non-crystalline InGaZnO4 formed by cooling at 3 kelvin per picosecond, In atom (bonded to 5 O; 2.81 Å from the defect) at interstitial H (charge -1; as H on metal; nearest metals Zn at 1.7 Å, In at 1.8 Å, In at 2.8 Å, Ga at 3.3 Å and Zn at 3.5 Å)
functional: LAK on r2SCAN geometries
remark: such values missed their lab check, which had only other elements; a learned potential made the glass; usually not the lowest form at this charge
quadrupole coupling C_Q of ¹¹⁵In: -152 MHz

In2O3 in the amorphous phase, In atom (bonded to 5 O; to 6 O without the defect; 2.63 Å from the defect) at an O vacancy holding one H (charge +1; as H on metal; the missing O was bonded to 4 In; nearest metals In at 2.2 Å, In at 2.2 Å, In at 2.4 Å, In at 2.6 Å and In at 3.6 Å)
functional: HSE06 on r2SCAN geometries
remark: such values missed their lab check, which had only other elements; a learned potential made the glass; includes a lasting rearrangement of the glass
quadrupole coupling C_Q of ¹¹⁵In: 203 MHz

amorphous In-Zn oxide (In:Zn = 1:1), In atom (bonded to 4 O and 1 H; to 5 O without the defect; 2.16 Å from the defect) at an O vacancy holding two H (charge +2; as one H on metal and a hydroxyl; the missing O was bonded to 4 In; nearest metals In at 1.9 Å, In at 2.2 Å, In at 2.3 Å, In at 2.3 Å and Zn at 3.5 Å)
functional: r²SCAN
remark: such values missed their lab check, which had only other elements; a learned potential made the glass
quadrupole coupling C_Q of ¹¹⁵In: -235 MHz
field-gradient asymmetry η: 0.65

a-InGaZnO (In:Ga:Zn = 5:1:6), In atom (bonded to 5 O at 2.04 to 2.27 Å), sample 1, generated by quenching, no defect introduced
functional: HSE06 on r2SCAN geometries
remark: such values missed their lab check, which had only other elements; a learned potential made the glass
quadrupole coupling C_Q of ¹¹⁵In: -123 MHz

amorphous In-Ga-Zn oxide (In:Ga:Zn = 3:1:1), In atom (with a share of the trapped electrons; neighbours O at 2.15, 2.15 and 2.38 Å; nearest metal In at 3.22 Å; 2.46 Å from the defect) at an O vacancy holding one H (charge -1; as H on metal; the missing O was bonded to 2 In and 1 Ga; nearest metals Ga at 1.9 Å, In at 2.2 Å, In at 2.5 Å, In at 3.5 Å and In at 3.7 Å)
functional: LAK on r2SCAN geometries
remark: such values missed their lab check, which had only other elements; a learned potential made the glass; it may ionize in a larger cell; metals trap two of the electrons, and in HSE06 such forms are almost never as stable as charge +1; the sign means little, as η is near 1
quadrupole coupling C_Q of ¹¹⁵In: -291 MHz
field-gradient asymmetry η: 0.94

amorphous In-Ga-Zn oxide (In:Ga:Zn = 2:2:1), In atom (bonded to 5 O; 3.32 Å from the defect) at interstitial H (charge +1; as a hydroxyl; nearest metals Zn at 2.3 Å, In at 2.5 Å, Zn at 2.6 Å, In at 2.6 Å and In at 2.8 Å)
functional: LAK on r2SCAN geometries
remark: such values missed their lab check, which had only other elements; a learned potential made the glass
quadrupole coupling C_Q of ¹¹⁵In: -173 MHz

a-InGaZnO (In:Ga:Zn = 5:1:3), In atom (bonded to 5 O and 1 H; to 6 O without the defect; 2.06 Å from the defect) at an O vacancy holding one H (charge +1; as H on metal; the missing O was bonded to 2 In and 1 Zn; nearest metals In at 2.1 Å, In at 2.1 Å, Zn at 2.2 Å, In at 3.2 Å and Zn at 3.2 Å)
functional: r²SCAN
remark: such values missed their lab check, which had only other elements; a learned potential made the glass
quadrupole coupling C_Q of ¹¹⁵In: -136 MHz
field-gradient asymmetry η: 0.46

a-InGaZnO (In:Ga:Zn = 4:2:3), In atom (neighbours O at 2.09, 2.18, 2.22, 2.27 and 2.43 Å; H at 1.80 Å; nearest metal In at 3.08 Å; 1.8 Å from the defect) at an O vacancy holding two H (charge +2; as one H on metal and a hydroxyl; the missing O was bonded to 3 In; nearest metals In at 2.1 Å, In at 2.5 Å, Zn at 2.8 Å, In at 2.9 Å and Zn at 3.4 Å)
functional: HSE06 on r2SCAN geometries
remark: such values missed their lab check, which had only other elements; a learned potential made the glass
quadrupole coupling C_Q of ¹¹⁵In: 361 MHz
field-gradient asymmetry η: 0.19

a-InGaZnO (In:Ga:Zn = 4:1:1), In atom (bonded to 4 O and 1 H; to 5 O without the defect; 1.94 Å from the defect) at an O vacancy holding two H (charge 0; as two H on metals; the missing O was bonded to 4 In; nearest metals In at 2.2 Å, In at 2.2 Å, In at 2.2 Å, In at 2.3 Å and In at 3.7 Å)
functional: LAK on r2SCAN geometries
remark: such values missed their lab check, which had only other elements; a learned potential made the glass; includes a lasting rearrangement of the glass
quadrupole coupling C_Q of ¹¹⁵In: 260 MHz

a-In-Ga-O (cation ratio In:Ga = 1:1), In atom (bonded to 6 O at 2.11 to 2.44 Å), sample 4, generated by quenching, no defect introduced
functional: r2SCAN with semicore states
remark: such values missed their lab check, which had only other elements; a learned potential made the glass
quadrupole coupling C_Q of ¹¹⁵In: 224 MHz

amorphous In-Zn oxide (In:Zn = 1:2), In atom (bonded to 5 O; to 6 O without the defect; 2.62 Å from the defect) at an O vacancy holding two H (charge 0; as two H on metals; the missing O was bonded to 4 In; nearest metals In at 2.3 Å, In at 2.6 Å, In at 2.6 Å, In at 2.8 Å and Zn at 3.0 Å)
functional: r²SCAN
remark: such values missed their lab check, which had only other elements; a learned potential made the glass
quadrupole coupling C_Q of ¹¹⁵In: 355 MHz
field-gradient asymmetry η: 0.31

a-In-Ga-O (cation ratio In:Ga = 3:1), In atom (bonded to 6 O; 3.73 Å from the defect) at an O vacancy (charge 0; the missing O was bonded to 3 In; nearest metals In at 1.7 Å, In at 2.0 Å, In at 2.1 Å, In at 3.7 Å and In at 3.7 Å)
functional: r²SCAN
remark: such values missed their lab check, which had only other elements; a learned potential made the glass; the structure isn't a minimum in HSE06; it may ionize in a larger cell
quadrupole coupling C_Q of ¹¹⁵In: -237 MHz
field-gradient asymmetry η: 0.44

a-InGaZnO (In:Ga:Zn = 3:1:2), In atom (bonded to 5 O and 1 H; to 5 O without the defect; 1.96 Å from the defect) at interstitial H (charge -1; as H on metal; nearest metals In at 1.8 Å, In at 2.0 Å, In at 2.8 Å, In at 3.0 Å and In at 3.4 Å)
functional: r²SCAN
remark: such values missed their lab check, which had only other elements; a learned potential made the glass; usually not the lowest form at this charge; includes a lasting rearrangement of the glass
quadrupole coupling C_Q of ¹¹⁵In: 258 MHz
field-gradient asymmetry η: 0.77

amorphous In-Ga-Zn oxide (In:Ga:Zn = 2:1:1), In atom (bonded to 5 O; 3.76 Å from the defect) at an O vacancy holding one H (charge -1; as H on metal; the missing O was bonded to 2 In and 2 Zn; nearest metals Zn at 1.5 Å, Zn at 2.1 Å, In at 2.5 Å, In at 2.5 Å and In at 2.9 Å)
functional: r²SCAN
remark: such values missed their lab check, which had only other elements; a learned potential made the glass; it may ionize in a larger cell; metals trap two of the electrons, and in HSE06 such forms are almost never as stable as charge +1; includes a lasting rearrangement of the glass
quadrupole coupling C_Q of ¹¹⁵In: 245 MHz
field-gradient asymmetry η: 0.78

a-InGaZnO (In:Ga:Zn = 10:1:1), In atom (bonded to 6 O; 3.91 Å from the defect) at an O vacancy (charge +2; the missing O was bonded to 2 In and 1 Ga; nearest metals In at 2.0 Å, In at 2.2 Å, Ga at 2.3 Å, In at 3.6 Å and Zn at 3.8 Å)
functional: r²SCAN
remark: such values missed their lab check, which had only other elements; a learned potential made the glass; includes a lasting rearrangement of the glass
quadrupole coupling C_Q of ¹¹⁵In: -334 MHz
field-gradient asymmetry η: 0.49

amorphous In-Ga-Zn oxide (In:Ga:Zn = 2:1:2), In atom (bonded to 5 O; 2.83 Å from the defect) at an O vacancy holding two H (charge +2; as one H on metal and a hydroxyl; the missing O was bonded to 1 In, 1 Ga and 2 Zn; nearest metals Zn at 1.8 Å, Zn at 2.0 Å, Ga at 2.2 Å, In at 2.9 Å and Zn at 3.3 Å)
functional: LAK on r2SCAN geometries
remark: such values missed their lab check, which had only other elements; a learned potential made the glass
quadrupole coupling C_Q of ¹¹⁵In: 215 MHz